Simulation summary

We ran r²SCAN on neutral Vac_Zn in Sc3Cu2Zn in P-3m1 (36 atoms/cell) and found that its mean outward shift of the defect site's first shell of neighbours is 0.024 Å and its largest shift of a host atom is 0.182 Å.
We ran r²SCAN on neutral Vac_Ni in Co5Ni2Al7 in P-1 (28 atoms/cell) (remark: doubtful: the result may have an error that comes from the set-up or the analysis) and found that its mean outward shift of the defect site's first shell of neighbours is -0.019 Å.
When neutral Y_Pt (site 4 of 4) in Y2Pt9Ag in P4/mmm (24 atoms/cell) is calculated with GGA-PBEsol, the mean outward shift of the defect site's first shell of neighbours is 0.050 Å and the largest shift of a host atom is 0.170 Å.
We ran r²SCAN+D3(BJ) on a neutral Hf vacancy (site 2 of 2) in Hf2SnS4Se2 in Cm (27-atom cell) and found that its mean outward shift of the defect site's first shell of neighbours is -0.335 Å and its largest shift of a host atom is 2.115 Å.
When a neutral Y vacancy in YV2Al4 in I4/mmm (28-atom cell) is calculated with r²SCAN, the mean outward shift of the defect site's first shell of neighbours is -0.047 Å and the largest shift of a host atom is 0.378 Å.
We ran r²SCAN on neutral K_Na in KNaLi2S2 in P4mm (24 atoms/cell) and found that its mean outward shift of the defect site's first shell of neighbours is 0.022 Å and its largest shift of a host atom is 0.084 Å.
When neutral Vac_In (site 2 of 2) in Li2In2SiS6 in Cc (44 atoms/cell) is calculated with HSE, the mean outward shift of the defect site's first shell of neighbours is -0.341 Å and the largest shift of a host atom is 1.721 Å.
We ran r²SCAN on neutral Vac_Sb in Sn3Sb2As in I4/mmm (30 atoms/cell) and found that its mean outward shift of the defect site's first shell of neighbours is 0.032 Å and its largest shift of a host atom is 0.188 Å.
We ran r²SCAN on neutral Hf_Cu (13-fold site) in Hf5Cu3 in P4/mmm (32 atoms/cell) and found that its mean outward shift of the defect site's first shell of neighbours is 0.048 Å and its largest shift of a host atom is 0.232 Å.
When neutral Vac_Pt (site 1 of 5) in TaFePt14 in P4/mmm (32 atoms/cell) is calculated with GGA-PBEsol, the mean outward shift of the defect site's first shell of neighbours is -0.040 Å and the largest shift of a host atom is 0.052 Å.
When neutral Pd_Fe (next to 6 Ni, 2 Pd and 4 Pt) in Fe3Pt4PdNi4 in Pm (24 atoms/cell) is calculated with GGA-PBEsol, the mean outward shift of the defect site's first shell of neighbours is 0.043 Å and the largest shift of a host atom is 0.067 Å.
We ran r²SCAN on neutral Pt_Pd (site 1 of 3) in Pt3Pd5 in R-3m (32 atoms/cell) and found that its mean outward shift of the defect site's first shell of neighbours is 0.000 Å and its largest shift of a host atom is 0.004 Å.
We ran HSE on neutral Vac_S (site 4 of 4) in Sn4S6SeTe in Cm (24 atoms/cell) and found that its mean outward shift of the defect site's first shell of neighbours is 0.078 Å and its largest shift of a host atom is 0.648 Å.
We ran r²SCAN on neutral Vac_Mn (site 2 of 2) in K2Mn3S4 in P2/c (36 atoms/cell) (remark: not the ground state) and found that its mean outward shift of the defect site's first shell of neighbours is 0.239 Å and its largest shift of a host atom is 0.347 Å.
We ran r²SCAN on a neutral Pd vacancy (12-fold site) in Pd7BiAs2 in Fmmm (30-atom cell) and found that its mean outward shift of the defect site's first shell of neighbours is -0.021 Å and its largest shift of a host atom is 0.087 Å.
We ran r²SCAN on neutral Ge_Ni in Pt2Ni2GeSi in P4mm (24 atoms/cell) and found that its mean outward shift of the defect site's first shell of neighbours is 0.051 Å and its largest shift of a host atom is 0.351 Å.
We ran r²SCAN on neutral Vac_Ga (12-fold site) in Rh2Ga5 in P-1 (28 atoms/cell) and found that its mean outward shift of the defect site's first shell of neighbours is -0.113 Å and its largest shift of a host atom is 0.726 Å.
When neutral Pt_Al (site 2 of 3) in Sr2Pt3PdAl4 in P-4m2 (30 atoms/cell) is calculated with r²SCAN, the mean outward shift of the defect site's first shell of neighbours is 0.129 Å and the largest shift of a host atom is 0.132 Å.
We ran r²SCAN on neutral Vac_P (site 3 of 3) in TaNb7As3P5 in C2 (32 atoms/cell) and found that its mean outward shift of the defect site's first shell of neighbours is 0.035 Å and its largest shift of a host atom is 0.064 Å.
When neutral Sc_Ag (next to 11 Ag and 1 Sc) in ScAg8 in I4/mmm (27 atoms/cell) is calculated with r²SCAN, the mean outward shift of the defect site's first shell of neighbours is 0.010 Å and the largest shift of a host atom is 0.094 Å.
We ran HSE on a neutral Se vacancy in CdZn2S2Se in P63mc (48-atom cell) and found that its mean outward shift of the defect site's first shell of neighbours is -0.237 Å and its largest shift of a host atom is 0.917 Å.
When neutral Vac_Si (site 1 of 3) in TiRu6Si5 in C2/m (36 atoms/cell) is calculated with r²SCAN, the mean outward shift of the defect site's first shell of neighbours is 0.037 Å and the largest shift of a host atom is 0.091 Å.
We ran r²SCAN on a neutral Cr-on-Cu antisite in Zr2CrIr2CuAl2 in P-4m2 (32-atom cell) and found that its mean outward shift of the defect site's first shell of neighbours is 0.048 Å and its largest shift of a host atom is 0.056 Å.
We ran r²SCAN on a neutral Sn vacancy in Sn2Ge3 in I41 (30-atom cell) and found that its mean outward shift of the defect site's first shell of neighbours is -0.471 Å and its largest shift of a host atom is 0.678 Å.